Task: estimate the r²SCAN result for Y3AuS6 [P-1].
Answer: mean atomic volume 23.1 Å^3/atom

Q: What does r2SCAN+rVV10 give for BiCs2Te3 [No. 63]?
A: The mean atomic volume is 45.8 Å^3/atom.

Q: What does r²SCAN give for HfRhPtAu [I-4m2]?
A: The mean atomic volume is 16.4 Å^3/atom.

Q: What does r2SCAN+U give for CuCo11O16 [P2/m]?
A: The mean atomic volume is 9.5 Å^3/atom.

Task: estimate the r²SCAN result for InMg2Pt3 [No. 65].
Answer: mean atomic volume 16.2 Å^3/atom

Q: What does r2SCAN+rVV10 give for AlHCl4 [C2/c]?
A: The mean atomic volume is 23.0 Å^3/atom.

Task: estimate the r2SCAN+U result for Rb4Fe2O5 [C2/c].
Answer: mean atomic volume 19.9 Å^3/atom

Q: What does r²SCAN give for AgIn2Mg4Sr [No. 166]?
A: The mean atomic volume is 24.7 Å^3/atom.